| Formula | Symmetry | System | Theory | Remark | Result |
|---|---|---|---|---|---|
| CaZnAsF | P4/nmm | - | HSE06+SOC | - | undoped a-axis Seebeck coefficient at 900 K -210 μV K⁻¹; Seebeck coefficient Sc of the undoped material at 900 K -1129 μV K⁻¹ |
| CdBeS2 | Pmc21 | - | r2SCAN | - | spontaneous polarisation 65.5 μC/cm2; switching energy barrier ΔE (upper limit) 221 meV atom⁻¹; upper bound to the double-well depth of the polar distortion 221 meV atom⁻¹; intrinsic coercive field Ec (upper bound) 42.6 MV/cm; energy difference ΔE (non-polar reference minus polar structure) 221 meV atom⁻¹ |
| CaCrP2O7 | P-1, triclinic | - | r²SCAN+U | - | average linear CTE at 100 K 5.7 ppm/°C; average linear CTE at 200 K 8.5 ppm/°C; average linear CTE at 300 K 9.7 ppm/°C; average linear CTE at 400 K 10.3 ppm/°C; average linear CTE at 500 K 10.7 ppm/°C; average linear CTE at 700 K 11.2 ppm/°C |
| Al2SnO(BO3)2 | R32, rhombohedral | holes | HSE06+SOC | The holes are so heavy that they may hop rather than move in bands, which the calculation assumes | thermoelectric power (TEP) at 900 K with doping of 1e+18 per cubic centimetre 834 μV K⁻¹; thermoelectric power (TEP) at 900 K with doping of 1e+19 per cubic centimetre 636 μV K⁻¹; thermoelectric power (TEP) at 900 K with doping of 1e+20 per cubic centimetre 437 μV K⁻¹; thermoelectric power (TEP) at 900 K with doping of 1e+21 per cubic centimetre 234 μV K⁻¹ |
| SmCuPb | P63mc | - | HSE06 | - | 300 K intrinsic carrier concentration 3.6e+20 cm^-3; 600 K intrinsic carrier concentration 3.8e+20 cm^-3; 900 K intrinsic carrier concentration 4.2e+20 cm^-3 |
| BiSc3(BO3)4 | R32, rhombohedral | - | r2SCAN | - | NLO coefficient d_powder 3.38 pm/V; maximum second-order NLO coefficient d for co-polarized fundamental and SH waves 4.90 pm/V; Miller coefficient 0.149 pm/V |
| Ag2InAlSe4 | I-4, tetragonal | holes | HSE06+SOC | - | thermoelectric power (TEP) at 600 K with doping of 1e+18 per cubic centimetre 657 μV K⁻¹; thermoelectric power (TEP) at 600 K with doping of 1e+19 per cubic centimetre 460 μV K⁻¹; thermoelectric power (TEP) at 600 K with doping of 1e+20 per cubic centimetre 274 μV K⁻¹; thermoelectric power (TEP) at 600 K with doping of 1e+21 per cubic centimetre 125 μV K⁻¹ |
| 2H-MoS2 | P63/mmc, hexagonal | at 600 K | r²SCAN+rVV10 | - | median group velocity of heat-carrying phonons along the direction of highest thermal conductivity 3.3 km/s; median τ of heat-carrying phonons along the κ_max direction 15 ps |